MgTi2O2(PO4)2 (space group P21/c), (001) surface, ending in Ti over 2 O by r²SCAN → outer atoms move out from slab middle (Ti) -0.41 Å